Simulation summary

| Compound | Space group | System | Theory | Remark | ⁷³Ge principal hyperfine coupling constant of smallest magnitude [MHz] | Intermediate-magnitude principal value of the ⁷³Ge hyperfine tensor [MHz] | ⁷³Ge principal hyperfine coupling constant (largest in magnitude) [MHz] |
|---|---|---|---|---|---|---|---|
| rutile GeO2 | P42/mnm | Tc on Ge's site, charge -1, spin 1, about D2h symmetry, nucleus: Ge with 6 O at 1.85 to 1.93 Å, 3.42 Å from the atom with the most spin, mean of 4 alike | hybrid DFT (HSE06) | rough, as it's sensitive to the k-mesh; the isotropic part lacks core polarization | 2.34 | 2.45 | 2.54 |